DFT results

Compound; Symmetry; Functional; Result
beryllium zinc telluride (BeZnTe2); No. 31; DFT (PBEsol); formation energy from the elements -0.36 eV atom⁻¹
magnesium gallium silicide (Mg2GaSi); No. 38; DFT (PBEsol); incompressibility 60 GPa